compound, space group, system, method, remark, result
ordered Hf0.75Zr0.25O2, "Pmm2, no. 25", "N atom occupying an O lattice site (site 2 of 6), 6.25% N", AM05, -, net spin moment of the cell 1 μB; largest spin moment on one atom 0.492 μB
MgV2O6, "C2/m, no. 12", "neutral O monovacancy (2-fold site), 27-atom cell", DFT (PBEsol), -, net spin moment of the cell 2 μB
ZrO2, "Ccce, no. 68", "N atom occupying an O lattice site, under -3.6% of biaxial strain in the (110) plane, 6.25% N", AM05, -, net spin moment of the cell 1 μB; largest spin moment on one atom 0.423 μB
ordered Hf0.75Ti0.25S2, "P2/m, no. 10", "neutral native Ti interstitial, 24-atom cell", DFT-LDA, doubtful, net spin moment of the cell 0.249 μB; largest spin moment on one atom 0.078 μB
ordered Sn1.5Ge1.5N4, "R-3m, no. 166", "Cr atom occupying a Ge lattice site (4-fold site), 1 in 6", DFT-LDA, doubtful, net spin moment of the cell 0.259 μB; largest spin moment on one atom 0.300 μB
BaSb2O6, "P-31m, no. 162", "Hf atom occupying a Sb lattice site, 1 in 6", DFT (PBEsol), -, net spin moment of the cell 0.999 μB; largest spin moment on one atom 0.116 μB
YSc2In2N5, "R-3m, no. 166", "neutral Sc monovacancy, 30-atom cell", DFT (PBEsol), "doubtful: the moment doesn't fit the electron count, so bands are partly filled on this k-mesh", net spin moment of the cell 1.972 μB; largest spin moment on one atom 0.269 μB
ordered In0.5Ga0.5Te, "P-6m2, no. 187", "neutral In on the Te site (next to 3 Ga), 32-atom cell", DFT-LDA, "doubtful: the moment doesn't fit the electron count, so bands are partly filled on this k-mesh", net spin moment of the cell 0.551 μB; largest spin moment on one atom 0.160 μB
Y2TeO6, "R-3, no. 148", "neutral H interstitial, 36-atom cell", DFT (PBEsol), -, net spin moment of the cell 1 μB; largest spin moment on one atom 0.219 μB
ordered Al1.5Ga0.5O3, "Cm, no. 8", "Pb atom occupying an Al lattice site (site 1 of 3), 1 in 9", DFT (PBE), -, net spin moment of the cell 0.998 μB; largest spin moment on one atom 0.439 μB
Cu2InAlO4, "P-3m1, no. 164", "neutral Cu on the In site, 32-atom cell", revPBE+D3(BJ), "doubtful: the moment doesn't fit the electron count, so bands are partly filled on this k-mesh", net spin moment of the cell 1.799 μB; largest spin moment on one atom 0.710 μB
rutile NiF2, "P42/mnm, no. 136", "neutral native F interstitial, 24-atom cell", LDA+U, -, net spin moment of the cell 1 μB; largest spin moment on one atom 1.965 μB
CsRb3H4, Pm-3m, "neutral Rb vacancy, 32-atom cell", DFT (PBEsol), "doubtful: the moment doesn't fit the electron count, so bands are partly filled on this k-mesh", net spin moment of the cell 0.713 μB; largest spin moment on one atom 0.093 μB
InGaO3, "R32, no. 155", "Pb atom occupying a Ga lattice site, 1 in 8", DFT (PBEsol), doubtful, net spin moment of the cell 0.481 μB; largest spin moment on one atom 0.111 μB
ordered GaSe0.75S0.25, "P3m1, no. 156", "Sn atom occupying a Ga lattice site (site 3 of 4), 1 in 16", PBE+D3(BJ), doubtful, net spin moment of the cell 0.221 μB; largest spin moment on one atom 0.015 μB
Cd2MnS3, "P3m1, no. 156", "Cl atom occupying a S lattice site (next to 3 Cd and 1 Mn), 1 in 12", DFT (PBEsol), "not the ground state; doubtful: the moment doesn't fit the electron count, so bands are partly filled on this k-mesh", net spin moment of the cell 19.12 μB; largest spin moment on one atom 4.537 μB